Calculated properties

Ti3V2O9 (C2/c, #15) / r2SCAN+U / free path beyond which half of the heat is carried at 300 K by the Boltzmann equation in r2SCAN+U: 44.3 nm / share of the heat-carrying phonons' scattering that is by four-phonon collisions at 300 K by the Boltzmann equation in r2SCAN+U: 6.8 % / ratio of the lattice thermal conductivity to the linear expansion at 300 K in r2SCAN+U: 0.99 MW/m
manganese hexafluorozirconate (MnZrF6) (R-3, #148) / r2SCAN+U+rVV10 / volume: 14.3 Å³/atom